Simulation summary

CuVCl$_{4}$ (P2/m) was studied in hybrid DFT (HSE06), where its largest magnitude of the magnetisation integrated over one V-centred atomic sphere equals 2.33 μB, its largest magnitude of the magnetisation integrated over one Cu-centred atomic sphere equals 0.54 μB and its largest magnitude of the magnetisation integrated over one Cl-centred atomic sphere equals 0.12 μB. rubidium lithium hydride (RbLi2H3) (I4/mmm, No. 139) was studied in DFT (r2SCAN), where its calculated band gap equals 3.41 eV. GaPSe$_{4}$ (I$\bar{4}$) was studied in r²SCAN+rVV10, where its incompressibility equals 26 GPa. Within DFT (r2SCAN), 155Gd Mössbauer spectroscopy of Gd$_{2}$AuAl$_{6}$Si$_{4}$ (R$\bar{3}$m) is found to have a Gd isomer shift relative to the SmPd$_{3}$ source of 0.56 mm/s, a quadrupole coupling eQV_zz at the Gd site of 0.06 mm/s, an EFG V$_{zz}$ (Gd) of 0.134 ×10²¹ V/m² and a Gd-site field-gradient asymmetry parameter of 0.00.